DFT results

| formula | symmetry | system | functional | remark | maximum site-projected spin moment [μ_B] |
|---|---|---|---|---|---|
| CoPAs2Cl2 | C2 | - | rev-vdW-DF2 | - | 1.575 |
| GeSi2N4 | Pm, #6 | neutral missing germanium atom (V_Ge) (site 1 of 2), periodic cell with 28 atoms | GGA-PBEsol | doubtful | 0.620 |
| MnBiSbTe4 | R3m, #160 | - | r²SCAN | - | 4.321 |
| TiPtSi | F-43m, #216 | neutral titanium on the platinum site (Ti_Pt), periodic cell with 24 atoms | WC | - | 1.048 |
| hexagonal Gd2O3 | - | - | HSE06+D3(BJ) | - | 6.844 |
| rhombohedral Sb2Se3 | - | neutral missing selenium atom (V_Se) (6-fold site), periodic cell with 35 atoms | vdW-DF-cx | - | 0.000 |
| Ge3SiO8 | P2, #3 | bismuth dopant on a germanium site (Bi_Ge) (site 1 of 3), on 1 of 6 sublattice sites | mBJ | - | 0.208 |
| alpha-MnTe (11-20) surface | - | film thickness 8.4 Å | HSE | not the ground state | 4.486 |